First-principles data

a short-circuited SrVO3(001)/wurtzite GaN(0001)/SrVO3(001) capacitor with SrO-terminated electrodes (film thickness 8 cation planes, cubic perovskite SrVO3 electrodes strained to the film, sharp interfaces, single domain) was studied in PBEsol on r2SCAN+rVV10 geometries (remark: not checked against measurements; an electrode reconstructed; sensitive to spin; carriers spilled into the film in r2SCAN+rVV10, so barriers and fields reflect a pinned band edge, not the interface), where its out-of-plane internal field E_int in the film (positive if parallel to the polarization) equals -15.3 MV/cm.

Within PBEsol on r2SCAN+rVV10 geometries, a short-circuited TiN(111)/Hf0.5Zr0.5O2(001)/TiN(111) capacitor with a polar Pca2_1 film and Ti-terminated electrodes (8 cation planes (ordered alloy), rock-salt TiN under strain to fit the film, abrupt single-domain interfaces, polarization taken relative to cubic fluorite, W for the metal of the electrode's first plane at the top interface, polarized toward the top interface) (remark: not checked against measurements) is found to have an out-of-plane internal field E_int in the film (positive if parallel to the polarization) of 3.3 MV/cm.

a short-circuited TiN(111)/ZrO2(001)/TiN(111) capacitor with a polar Pca2_1 film and Ti-terminated electrodes (8 cation planes thick, rock-salt TiN strained to fit the film, abrupt single-domain model, polarization counted from cubic fluorite, with 1/2 O removed and 1/2 N added for each outermost cation at its top interface, polarized away from the top interface) was studied in TASK on r2SCAN+rVV10 geometries (remark: not checked against measurements; a band edge is near the Fermi level in r2SCAN+rVV10, so carriers may spill into the film), where its out-of-plane internal field E_int in the film (positive if parallel to the polarization) equals -5.5 MV/cm.

Within RPBE on r2SCAN+rVV10 geometries, a short-circuited SrIrO3(001)/wurtzite GaN(0001)/SrIrO3(001) capacitor with IrO2-terminated electrodes (thickness 8 cation planes, cubic perovskite SrIrO3 lattice-matched to the film, single-domain) (remark: not checked against measurements; an electrode reconstructed; an interface reacted; sensitive to spin) is found to have an out-of-plane internal field E_int in the film (positive if parallel to the polarization) of -0.9 MV/cm.

Within RPBE on r2SCAN+rVV10 geometries, a short-circuited TaC(110)/wurtzite AlN(0001)/TaC(110) capacitor (MFM stack with abrupt interfaces, single-domain FE of 8 cation layers, rock-salt-phase TaC strained to the FE lattice) (remark: not checked against measurements; an electrode reconstructed) is found to have an out-of-plane internal field E_int in the film (positive if parallel to the polarization) of -0.5 MV/cm.

the Mo(110)/wz-Al0.67Sc0.33N(0001)/Mo(110) heterostructure under short-circuit conditions (8 cation planes thick, ordered alloy with zigzag chains of the rarer cation, bcc Mo strained to fit the film, abrupt single-domain model, with 1/3 H added for each outermost cation at its top interface, polarized away from the top interface) was studied in LDA on r2SCAN+rVV10 geometries (remark: not checked against measurements), where its out-of-plane internal field E_int in the film (positive if parallel to the polarization) equals 1.6 MV/cm.

a shorted capacitor of tetragonal (P4mm) PbZr0.5Ti0.5O3 (001) between Rh-ended RhAl(001) electrodes (16 cation planes thick, ending in (Zr,Ti)O2 below and PbO above, ordered alloy, CsCl-type RhAl strained to fit the film, abrupt single-domain model, polarized toward the top interface) was studied in r2SCAN+rVV10 (remark: not checked against measurements; the electrode is strained by up to 5.2%), where its out-of-plane internal field E_int in the film (positive if parallel to the polarization) equals -1.5 MV/cm.

Within TASK on r2SCAN+rVV10 geometries, tetragonal P4mm BaTiO3 (001) grown on a SrO-terminated SrRuO3(001) bottom electrode and capped with a Pt(001) top electrode, in short circuit (TiO2-ended film 17 cation planes thick, cubic perovskite SrRuO3 and fcc Pt in-plane matched to the film, abrupt single-domain, polarization pointing down) (remark: not checked against measurements; sensitive to spin; a band edge is near the Fermi level in r2SCAN+rVV10, so carriers may spill into the film) is found to have an out-of-plane internal field E_int in the film (positive if parallel to the polarization) of -0.7 MV/cm.

Within PBEsol on r2SCAN+rVV10 geometries, a metal-ferroelectric-metal stack of (001)-oriented P4mm BaTiO3 and Pt(001) electrodes at zero bias (17 cation planes, TiO2 termination, platinum (fcc) strained to fit the film, abrupt single-domain model, tin replacing every outermost cation at the top interface, polarization pointing to the top) (remark: not checked against measurements) is found to have an out-of-plane internal field E_int in the film (positive if parallel to the polarization) of 3.0 MV/cm.

a short-circuited RuO2(100)/Hf0.5Zr0.5O2(001)/RuO2(100) capacitor with a polar Pca2_1 film and O-terminated electrodes (8 cation planes thick, ordered alloy, rutile RuO2 strained to fit the film, abrupt single-domain model, polarization counted from cubic fluorite, with 1/2 O added and 1/2 H added for each outermost cation at its top interface, polarized toward the top interface) was studied in LDA on r2SCAN+rVV10 geometries (remark: not checked against measurements; sensitive to spin), where its out-of-plane internal field E_int in the film (positive if parallel to the polarization) equals 0.7 MV/cm.

the Ag(111)/Pca2_1-HfO2(111)/Ag(111) junction in short circuit (MFM stack with abrupt interfaces, single-domain FE of 6 cation layers, FCC silver strained to the FE lattice, P counted from nonpolar cubic fluorite) was studied in TASK on r2SCAN+rVV10 geometries (remark: not checked against measurements; the electrode is strained by up to 7.0%; an electrode reconstructed), where its out-of-plane internal field E_int in the film (positive if parallel to the polarization) equals -4.3 MV/cm.

Within RPBE on r2SCAN+rVV10 geometries, the W(110)/wz-Al0.67Sc0.33N(0001)/W(110) heterostructure under short-circuit conditions (8 cation planes thick, ordered alloy with zigzag chains of the rarer cation, bcc W strained to fit the film, abrupt single-domain model, with 1/3 N removed for each outermost cation at its top interface, polarized toward the top interface) (remark: not checked against measurements) is found to have an out-of-plane internal field E_int in the film (positive if parallel to the polarization) of 0.9 MV/cm.

Within PBEsol on r2SCAN+rVV10 geometries, a metal-ferroelectric-metal stack of (001)-oriented P4mm PbZr0.5Ti0.5O3 and Al(001) electrodes at zero bias (16 cation planes thick, ending in (Zr,Ti)O2 below and PbO above, ordered alloy, fcc Al strained to fit the film, abrupt single-domain model, polarized away from the top interface) (remark: not checked against measurements) is found to have an out-of-plane internal field E_int in the film (positive if parallel to the polarization) of -1.8 MV/cm.

a polar Pca2_1 Hf0.5Zr0.5O2(001) slab between the (110) faces of two tungsten electrodes shorted together (t = 8 cation layers, ordered alloy, ε_xx = ε_yy = -2%, bcc W strained to film, monodomain, abrupt interfaces, P = 0 for cubic fluorite) was studied in TASK on r2SCAN+rVV10 geometries (remark: not checked against measurements), where its out-of-plane internal field E_int in the film (positive if parallel to the polarization) equals 2.4 MV/cm.

a short-circuited capacitor of tetragonal P4mm PbTiO3(001) with O-terminated IrO2(110) electrodes (11 cation planes thick, ending in TiO2, rutile IrO2 strained to fit the film, abrupt single-domain model) was studied in PBEsol on r2SCAN+rVV10 geometries (remark: not checked against measurements; an electrode reconstructed; a band edge is near the Fermi level in r2SCAN+rVV10, so carriers may spill into the film), where its out-of-plane internal field E_int in the film (positive if parallel to the polarization) equals -2.0 MV/cm.

a shorted capacitor of tetragonal (P4mm) PbZr0.5Ti0.5O3 (001) between Rh(001) electrodes (16 cation planes thick, ending in (Zr,Ti)O2 below and PbO above, ordered alloy, fcc Rh strained to fit the film, single domain, polarized toward the top interface) was studied in TASK on r2SCAN+rVV10 geometries (remark: not checked against measurements; the electrode is strained by up to 6.0%), where its out-of-plane internal field E_int in the film (positive if parallel to the polarization) equals -1.1 MV/cm.

the Pd(111)/Pca2_1-HfO2(111)/Pd(111) junction in short circuit (MFM stack with abrupt interfaces, single-domain FE of 6 cation layers, FCC palladium strained to the FE lattice, P counted from nonpolar cubic fluorite) was studied in LDA on r2SCAN+rVV10 geometries (remark: not checked against measurements), where its out-of-plane internal field E_int in the film (positive if parallel to the polarization) equals -1.1 MV/cm.

Within r2SCAN+rVV10, a polar Pca2_1 Hf0.5Zr0.5O2(111) slab between the (0001) faces of two ruthenium electrodes shorted together (film of 6 cation layers, cation-ordered alloy, lattice-matched hcp Ru, sharp interfaces and one domain, cubic fluorite as the P = 0 reference, first metal plane of the top electrode made of Nb, P up, toward the top interface) (remark: not checked against measurements; the film became distorted at an interface) is found to have an out-of-plane internal field E_int in the film (positive if parallel to the polarization) of -3.7 MV/cm.

a short-circuited metal-ferroelectric-metal capacitor with (001)-oriented Pca21 Hf0.5Zr0.5O2 and ZrN(110) electrodes (8 cation layers, ordered alloy, rock-salt ZrN strained to match the film, abrupt interfaces, single domain, polarization referenced to cubic fluorite) was studied in r2SCAN+rVV10 (remark: not checked against measurements; the electrode is strained by up to 6.4%; an electrode reconstructed), where its out-of-plane internal field E_int in the film (positive if parallel to the polarization) equals -1.4 MV/cm.

Within LDA on r2SCAN+rVV10 geometries, a polar Pca2_1 Hf0.5Zr0.5O2(001) slab between the (110) faces of two molybdenum electrodes shorted together (8 cation planes thick, ordered alloy, bcc Mo strained to fit the film, abrupt single-domain model, polarization counted from cubic fluorite, with Zr in place of all the outermost cations at its top interface, polarized toward the top interface) (remark: not checked against measurements) is found to have an out-of-plane internal field E_int in the film (positive if parallel to the polarization) of 2.8 MV/cm.

Within LDA on r2SCAN+rVV10 geometries, wurtzite Al0.67Sc0.33N(0001) grown on Pt(111) and capped with W(110), under short-circuit conditions (8 cation planes thick, ordered alloy with zigzag chains of the rarer cation, fcc Pt and bcc W strained to fit the film, abrupt single-domain model, polarized away from the top interface) (remark: not checked against measurements; an electrode reconstructed) is found to have an out-of-plane internal field E_int in the film (positive if parallel to the polarization) of 6.2 MV/cm.

Within LDA on r2SCAN+rVV10 geometries, a shorted thin-film capacitor of wurtzite-structured Zn0.67Mg0.33O(0001) with N-terminated HfN(111) as top and bottom electrodes (ferroelectric: 8 cation layers, single domain, ordering: zigzag minority-cation chains, electrodes: rock-salt HfN strained to the ferroelectric, interfaces: abrupt) (remark: not checked against measurements; an electrode reconstructed; a band edge is near the Fermi level in r2SCAN+rVV10, so carriers may spill into the film) is found to have an out-of-plane internal field E_int in the film (positive if parallel to the polarization) of -3.3 MV/cm.

Within r2SCAN+rVV10, a shorted capacitor of wurtzite Al0.86Sc0.14N (0001) between N-ended MoN(0001) electrodes (8 cation planes thick, ordered alloy with zigzag chains of the rarer cation, NiAs-type MoN strained to fit the film, abrupt single-domain model) (remark: not checked against measurements; an electrode reconstructed; sensitive to spin) is found to have an out-of-plane internal field E_int in the film (positive if parallel to the polarization) of 4.2 MV/cm.

a metal-ferroelectric-metal stack of (001)-oriented P4mm PbZr0.5Ti0.5O3 and Pt(001) electrodes at zero bias (16 cation planes thick, ending in (Zr,Ti)O2 below and PbO above, ordered alloy, fcc Pt strained to fit the film, abrupt single-domain model, polarized toward the top interface) was studied in TASK on r2SCAN+rVV10 geometries (remark: not checked against measurements), where its out-of-plane internal field E_int in the film (positive if parallel to the polarization) equals -1.0 MV/cm.